Calculated properties

| Formula | Symmetry | Case | Method | Result |
|---|---|---|---|---|
| FeCoNi2 | Pmm2, orthorhombic | +0.8% biaxial strain in the (010) plane | MEAM (force field) | mean atomic volume 11 Å³/atom |
| Ba2ZrTiO6 | P4mm, tetragonal | -1.5% biaxial strain in the (001) plane | GGA-PBEsol | lowest zone-centre optic mode frequency (negative when imaginary) 90.19 cm^-1; mean electronic dielectric constant ε∞ 5.338; mean long-wavelength refractive index 2.310; birefringence (ne − no) -0.100 |
| IrLi3N | Pm-3m, cubic | - | GGA-PBEsol | ρ_calc 6.918 g/cm^3; average nearest-neighbor distance 2.053 Å; unit-cell parameter a 3.791 Å; Li-site bond length averaged over the 2 nearest neighbours 1.896 Å |
| ordered Sr0.5Ca0.5O | R-3m, rhombohedral | - | HSE06+D4 | calculated lowest direct band-gap energy E_dir 5.209 eV |